Formula & Space group & Theory & Remark & Formation enthalpy [eV/atom] \\
\hline
Ag2AuSF2 & C2/c & SevenNet-0 (machine-learned potential) & doubtful: it relaxed to a cell whose proportions differ from the given one's by over 8% & -0.60 \\
SnZrCl6 & #148 & PBEsol & - & -1.56 \\